Calculated properties

Compound	Space group	System	Functional	Remark	Result
low-density a-InGaZnO4 model with ρ = 5.24 g·cm⁻³	-	O atom (neighbours Ga at 1.85 Å (which has 4 O), Zn at 1.98 Å (4 O), In at 2.17 Å (6 O)), defect-free, melt-quenched sample 8, broadened by 1 eV, energy scale aligned to the experimental peak of ZnO	LAK with a full core hole on r2SCAN geometries	not checked against measurements; a learned potential made the glass	O K-edge absorption cross section at the 1st of 2 peaks 0.75 Mb; σ_abs at O K-edge peak 2 of 2 1.15 Mb
an O vacancy with added F near the interface of amorphous Al2O3 on amorphous SiO2	-	2.6 Å into the amorphous Al2O3 from interface 1	TASK	one site in one model; a metastable level in HSE06; includes a wider rearrangement of the stack; the same calculation in HSE06 missed its lab check	E(0/-1) − EV, with EV of amorphous Al2O3 4.26 eV
A-type lanthanum oxide	-	C_O, net spin moment: 1 μB for charge +3, 2 μB for charge +2, metastable defect configuration for charge +3	DFT-HSE06	one charge is never the lowest (negative U); the host also self-traps holes; such energies were too low in their lab check	vertical emission energy for radiative capture of a hole by the defect in charge state +2 0.80 eV; E_abs for hole photoemission to the valence band from q = +3 (vertical) 3.16 eV
oxygen vacancy in amorphous In–Ga–Zn–O (In:Ga:Zn = 5:1:3)	-	averaged across sites	DD-PBE0 + transition-state theory with r2SCAN prefactors	a learned potential made the glass; not checked against measurements; leaves out hops that are too fast for the theory, which lowers the mean	log10 vacancy hopping rate [s⁻¹], lowest-Ea jump, charge +2, 100 °C 3.2
HfZrO4	Pc	Si on Hf's site next to W on Hf's site, polar orthorhombic phase, Hf and Zr in alternate (001) planes, charge +2	DFT-r2SCAN	such values missed their lab check	initial-state O 1s BE shift vs. pristine bulk (one atom, 1.3 Å from defect center) 0.22 eV; initial-state O 1s BE shift vs. pristine bulk (one atom, 1.5 Å from defect center) 0.82 eV; initial-state O 1s BE shift vs. pristine bulk (one atom, 2.1 Å from defect center) 0.40 eV; oxygen 1s initial-state core-level shift (CLS) in binding energy with respect to the pristine crystal, for the one atom with the lower value among 2 inequivalent types 2.5 Å from the center of the defect 0.63 eV; initial-state O 1s core-level shift (CLS, binding-energy scale) from pristine bulk for one atom in the shell 2.5 Å from the defect center, higher in value of the shell's 2 site classes 0.76 eV; oxygen 1s initial-state core-level shift (CLS) in binding energy with respect to the pristine crystal, for the one atom with the lower value among 2 inequivalent types 2.9 Å from the center of the defect -0.15 eV
interstitial H in amorphous In-Ga-Zn oxide (In:Ga:Zn = 4:2:3)	-	168-atom sample no. 2	HISS + transition-state theory with r2SCAN prefactors	a learned potential made the glass; the activation energy is too high, to judge by measurements	log10 of the diffusion prefactor in cm²/s (charge +1, 100 to 400 °C) -0.9
gaseous ZnCl(OAc)	-	name: (acetato)chlorozinc	binary-encounter-Bethe (BEB) theory on Hartree-Fock orbitals with an ωB97M-V threshold	not checked against measurements	electron-impact ionisation rate coefficient for Maxwellian electrons at kT = 2 eV 1.4e-16 m³/s; electron-impact ionisation rate coefficient for Maxwellian electrons at kT = 3 eV 1.5e-15 m³/s
reaction Ni(CH2CHCH2)(Cp)* → Ni(cyclo[CCHCHCHCH])(CH2CHCH2)* + H* on Ni/Si-terminated NiSi(111) precovered with 2.6 Si per nm²	-	slab area 1.16 × 10⁻¹⁴ cm² per cell	optB88-vdW//rev-vdW-DF2	the same calculation in rev-vdW-DF2 missed its lab check on clean surfaces' barriers; it binds differently on the clean surface	change in apparent activation energy relative to the clean surface, both measured from the gas phase 0.37 eV
molybdenite (molybdenum disulfide)	P63/mmc	Ta_i	DD-RSH-CAM	a lower state may be missing; spin-orbit coupling matters here, and is left out; a less sure level; less sure for a partly filled d or f shell; a charge may not be stable; this method missed its lab check	double donor level (2+/+) below Ec 0.36 eV; donor ionization energy (+/0) 0.27 eV
the gas-phase protolysis SiH(CH3)(OH)2 + H2O → SiH(OH)3 + CH4	-	-	ωB97X-D3(BJ)	-	new Si–O bond length in the first product 1.64 angstrom; Mayer bond index for the Si-O bond formed in the first product 1.23; net atomic charge of Si in the first product by Hirshfeld partitioning 0.51 e; distance between the newly bonded H and C atoms in the second product 1.10 angstrom; H–C Mayer bond order in the second product (new bond) 1.00
magnesium at a Σ5 (001) twist grain boundary in face-centered cubic rhodium	-	occupying Rh lattice sites, 1.38 solutes per nm²	r2SCAN + Landauer transport	this method missed its lab check on pure metals' clean boundaries; may not be converged	added area-specific resistance vs. the undoped boundary 0.058 fΩ m²; area-specific resistance 0.456 fΩ m²; 1 − T̄ (T̄ = mean electron transmission probability) 52.1 %; conductance per area from the Landauer formula 1.141 ×10¹⁵ S/m²
h-boron nitride	-	H_i-C_N associate, at the measured lattice, charge 0, atom: C with 1 H at 1.11 Å and 3 B at 1.52 Å, part of the defect	HSE06 ΔSCF on r2SCAN geometries	such values missed their lab check	C 1s XPS chemical shift vs. C on the N site (q = -1) 3.09 eV
individual niobium adatom on the surface of monolayer 1T-ZrS2	-	-	transition-state theory on HSE06//r2SCAN+rVV10 with r2SCAN+rVV10's prefactor	the same calculation in r2SCAN+rVV10 missed its lab check on barriers; the program warned about an electronic state; may depend on the cell and k-mesh	per-path rate constant for hopping in the lowest-barrier direction at 25 °C 2.3e-12 s⁻¹; per-path rate constant for hopping in the lowest-barrier direction at 100 °C 1.9e-07 s⁻¹; per-path rate constant for hopping in the lowest-barrier direction at 250 °C 0.074 s⁻¹; per-path rate constant for hopping in the lowest-barrier direction at 400 °C 94 s⁻¹
bare InP(110)	-	etch step ClF3(g) → ClF2 (on 2 In) + F (on 1 P) (ClF3 breaking its Cl-F bond), 1.47 nm² cell	HSE06-D3(BJ)//r2SCAN+rVV10	not checked against measurements	energy of the product relative to the separated reactants -4.76 eV
amorphous form of Ga2O3	-	Ga atom (neighbours O at 1.81, 1.85, 1.91 and 1.92 Å; nearest metal Ga at 2.91 Å; 3.85 Å from the defect) at an O vacancy (charge +2; the missing O was bonded to 3 Ga; nearest metals Ga at 1.9 Å, Ga at 2.4 Å, Ga at 2.7 Å, Ga at 3.0 Å and Ga at 3.2 Å)	LAK ΔSCF on r2SCAN geometries	not checked against measurements; a learned potential made the glass; without the cell's charged background, about 0.2 eV higher per unit of positive charge	Ga 2p XPS binding energy shift vs. the mean over Ga atoms in the defect-free film 0.17 eV
H-covered Ge(110) with one adatom bound to each topmost Ge	-	etch step (*Ge)(*GeH)GeF2 + HF(g) + HF(g) → (*GeH)GeF3 + *GeH + HF(g) (HF breaking the Ge-Ge back bond, with a second HF as the proton's relay; once the site has reacted with 1 HF), simulation box with 1.36 nm² in-plane area	HSE06-D3(BJ)//r2SCAN+rVV10	not checked against measurements	simultaneous adsorption energy of both reactant molecules (below zero when bound) -0.84 eV; relative energy of the separated products (separated reactants = 0) -0.44 eV; adsorbed product complex energy with respect to the isolated reactants -0.74 eV; energy required to desorb the volatile reaction product 0.30 eV
aluminum nitride	-	Zn_Al-Ca_Al associate, charge -1, spin 1/2, about Cs symmetry, nucleus: Al with 4 N at 1.88 to 1.90 Å, 3.21 Å from the atom with the most spin	DFT-HSE06	-	²⁷Al quadrupolar coupling constant 2.12 MHz; quadrupole asymmetry parameter 0.24; N↑ − N↓ in the atom's Voronoi cell -0.001 electrons
α-titanium	-	V_Ti-Pd_Ti associate, ground-state configuration along the migration path	RPBE	a rival form or path lies close; the same calculation in PBEsol missed its lab check	V_rel -10.6 Å3
gas-phase dissociation ZrPh(OMe)3 → Zr(OMe)3 + Ph	-	-	B2GP-PLYP-D3(BJ)//ωB97X-D3(BJ)	not checked against measurements	D_0 3.63 eV
amorphous SiOCN (hydrogen content 11 at.%, cell composition Si40O40N18C10H14)	-	reaction Si-C + HBr → Si-Br + H-C of one molecule with one Si-C bond, one 1.98 Å Si–C bond selected for low transition-state and low product energies, attacked Si with 2 O, 1 N and 1 C neighbours, leaving C with 2 H and 2 Si neighbours at 97°, 109° and 140° to the bond	transition-state theory on r2SCAN+rVV10	not checked against measurements; the glass is a bond-switching model; may be several orders of magnitude too high; no tunnelling or back reaction	base-10 logarithm of the unimolecular rate constant in s⁻¹ for reaction of the pre-reactive complex at 25 °C -5.1; log10 of the reaction rate per bond in s⁻¹ at 25 °C, in equilibrium with the gas at 1 bar -5.1
amorphous ternary oxide containing gallium and zinc in a mole ratio of 1 to 1	-	O atom (bonded to 1 Ga and 3 Zn; 3.28 Å from the defect) at interstitial H (charge -1; as a hydroxyl; nearest metals Zn at 2.3 Å, Zn at 2.4 Å, Ga at 2.6 Å, Zn at 2.9 Å and Ga at 2.9 Å)	HSE06 on r2SCAN geometries	such values missed their lab check; a learned potential made the glass; metals trap two of the electrons; includes a lasting rearrangement of the glass	¹⁷O quadrupole coupling C_Q (eQV_zz/h) -2.63 MHz
amorphous ternary oxide containing indium and zinc in a mole ratio of 1 to 2	-	O atom (bonded to 1 In and 3 Zn; 2.88 Å from the defect) at an O vacancy holding one H (charge -1; as H on metal; the missing O was bonded to 2 In and 2 Zn; nearest metals Zn at 1.9 Å, In at 1.9 Å, Zn at 2.4 Å, In at 2.6 Å and Zn at 3.0 Å)	DFT-r2SCAN	not checked against measurements; a learned potential made the glass; it may ionize in a larger cell; metals trap two of the electrons, and in HSE06 such forms are almost never as stable as charge +1; without the cell's charged background, about 0.2 eV higher per unit of positive charge; with the core hole its sign may differ	initial-state O 1s core-level binding energy shift relative to the O average in the defect-free film -0.29 eV; initial-state O 1s core-level binding energy shift relative to the same atom in the defect-free structure 0.05 eV
gallium phosphide	-	Ti_Ga, charge -1, spin 1, about Td symmetry, nucleus: Ga with 4 P at 2.35 to 2.36 Å, 7.72 Å from the atom with the most spin, mean of 12 alike	DD-PBE0 on HSE06 geometries	the isotropic part lacks core polarization	A_iso(⁶⁹Ga) 2.66 MHz; axial hyperfine coupling constant b of ⁶⁹Ga (with A∥ = a + 2b) 0.09 MHz
diffusive transport of boron along the Σ3[1-10](111) symmetric tilt GB in iridium (fcc)	-	-	RPBE	the same calculation in r2SCAN missed its lab check	E_segr vs the solute in its ground-state site in bulk Ir (<0 = bound) 0.02 eV